First-principles data

At the r²SCAN level, a dilute Cu solute in Mg2NiRh5B2 (space group P4/mbm) (remark: it replaces Ni) shows a heat of solution at saturation of 0.05 eV and a change of volume of 1.3 Å³ per solute atom.
At the r²SCAN level, an isolated Al solute atom in Ru₃Co (space group P-6m2) (remark: it replaces Co) shows a heat of solution at saturation of 0.20 eV and a change of volume of 3.1 Å³ per solute atom.
According to r²SCAN, an isolated As solute atom in alpha-molybdenum disilicide (space group I4/mmm) (remark: it replaces Si) has a heat of solution at saturation of 0.70 eV and a change of volume of 2.8 Å³ per solute atom.
At the r²SCAN level, an isolated Al solute atom in Cr₃C (space group Pnma) (remark: it replaces Cr) shows a heat of solution at saturation of 0.51 eV and a change of volume of 1.4 Å³ per solute atom.
At the r²SCAN level, an isolated Sb solute atom in CoMn₂Ge (space group Imm2) (remark: it replaces Ge) shows a heat of solution at saturation of 0.95 eV and a change of volume of 8.7 Å³ per solute atom.
At the r²SCAN level, an isolated Sr solute atom in Pd₃Si (space group Pnma) (remark: it replaces Pd) shows a heat of solution at saturation of 2.06 eV and a change of volume of 16.9 Å³ per solute atom.
According to r²SCAN, an isolated Ta solute atom in yuanjiangite (SnAu) (remark: it replaces Au) has a heat of solution at saturation of 1.32 eV and a change of volume of -0.8 Å³ per solute atom.
At the r²SCAN level, an isolated Cr solute atom in CuTiBaAs₂ (space group I-4m2) (remark: it replaces Ti) shows a heat of solution at saturation of -0.51 eV, a change of volume of 0.5 Å³ per solute atom and a solute moment of 3.5 μB.